{"formula": "MgSnO₂", "sg": "Pm, monoclinic", "xc": "HSE06@PBE", "theoretical widest gap near the Fermi level [eV]": 2.252, "theoretical gap between filled and empty levels [eV]": 2.252}